| formula | case | method | remark | quadrupole coupling C_Q of ¹⁷O [MHz] | field-gradient asymmetry η |
|---|---|---|---|---|---|
| low-density amorphous InGaZnO4 (5.24 g/cm³) | O atom (bonded to 2 In and 2 Zn; 3.78 Å from the defect) at interstitial H (charge -1; as a hydroxyl; nearest metals Zn at 2.5 Å, In at 2.7 Å, In at 2.9 Å, Zn at 3.0 Å and In at 3.4 Å) | r2SCAN | such values missed their lab check; a learned potential made the glass; the structure isn't a minimum in HSE06; it may ionize in a larger cell; metals trap two of the electrons, and in HSE06 such forms are almost never as stable as charge +1; the sign means little, as η is near 1 | -1.93 | 0.93 |